Calculated properties

GaSiGe₂C₃N in Pm was studied in r2SCAN meta-GGA, where its mean electron mass equals 0.36 electron masses.
In₂O₃ in C2/m (at p = 15 GPa) was studied in PBEsol+D3(BJ), where its mean electron mass equals 0.15 electron masses. Measurements on In2O3 (Ia-3) at ambient pressure find an electron mass of 0.3 m_e (crystalline).
Within vdW-DF3-opt2, Ca₃MgO₁₂ in C2 is found to have a mean electron mass of 1.88 electron masses.
Li3NbO4 in I-42m (on the lattice of Li3VO4) was studied in r2SCAN meta-GGA, where its mean electron mass equals 2.93 electron masses.
SrHfGe2O6 in F-43m was studied in r2SCAN+rVV10 (remark: doubtful), where its mean electron mass equals 0.38 electron masses.
Within HSE06+D3, C10H10O4S2 in P-1 (at 4 GPa) is found to have a mean electron mass of 1.26 electron masses.
C₄H₁₆Cl₆N₂Pt in Immm was studied in HSE06+D3(BJ) (remark: doubtful), where its mean electron mass equals 1.50 electron masses.
Within DFT (PBEsol), TlPbI2Br in Pmmm is found to have a mean electron mass of 0.56 electron masses.